InPd2Cu in Fm-3m
functional: PBEsol
formation enthalpy: -0.39 eV atom⁻¹

ordered Cd0.5Mg0.5O in P63/mmc
functional: r2SCAN
formation enthalpy: -1.35 eV atom⁻¹

SbS2 in C2/m
functional: PBEsol
remark: doubtful: it includes the strain energy of another functional's geometry
formation enthalpy: -0.24 eV atom⁻¹

MgGeAs2 in Pna21
functional: PBEsol
formation enthalpy: -0.23 eV atom⁻¹

SnB2O3F2 in P31m
functional: vdW-DF2
formation enthalpy: -2.58 eV atom⁻¹

RbICl in P-1
functional: N12
remark: doubtful: it includes the strain energy of another functional's geometry
formation enthalpy: -1.27 eV atom⁻¹

PbTe3 in P4/mmm
functional: MS-PBEl
formation enthalpy: -0.14 eV atom⁻¹

B3N2P in I-4m2
functional: PET-OMat-S (machine-learned potential)
formation enthalpy: -0.53 eV atom⁻¹

Ru2IrAg in Pmmm
functional: HSE06
remark: doubtful: it includes the strain energy of another functional's geometry
formation enthalpy: 0.46 eV atom⁻¹

K3AuSeS in R3c
functional: r2SCAN
formation enthalpy: -1.14 eV atom⁻¹

LaZnSn2 in P4/nmm
functional: PBEsol
formation enthalpy: -0.56 eV atom⁻¹

TaNb3Rh4In2 in Amm2
functional: r2SCAN+rVV10
remark: doubtful: it includes the strain energy of another functional's geometry
formation enthalpy: -0.41 eV atom⁻¹

MoPt2Ni in P4/mmm
functional: HSE06
formation enthalpy: -0.10 eV atom⁻¹

HfTaSi in P4/nmm
functional: SOGGA
formation enthalpy: -0.74 eV atom⁻¹

LuH2S2Cl in P21/m
functional: BEEF-vdW
formation enthalpy: -1.14 eV atom⁻¹

LiAu2Sn in Fm-3m
functional: HSE06
formation enthalpy: -0.37 eV atom⁻¹